According to r²SCAN, ThCr2Si2-type TlCo2S2 [I4/mmm] has an E_f of -0.38 eV per atom.

At the r2SCAN+rVV10 level, monoclinic KSSbSe [Cc] shows an E_f of -0.82 eV per atom.

According to GGA-PBEsol, hexagonal BIr [P-6m2] has an E_f of -0.21 eV per atom.

At the r2SCAN+rVV10 level, rhombohedral MgTe2Zn [R3m] shows an E_f of -0.76 eV per atom.

According to r2SCAN+rVV10, tetragonal Mg2STe [I-42d] has an E_f of -1.31 eV per atom.

According to r²SCAN, tetragonal C2LuN9Si6Th2 [P4bm] has an E_f of -1.25 eV per atom.

At the r²SCAN level, rhombohedral AsAuSi [R3m] shows an E_f of -0.10 eV per atom.

According to r2SCAN+rVV10, orthorhombic Ni27Sb20Sm12 [Pmm2] has an E_f of -0.68 eV per atom.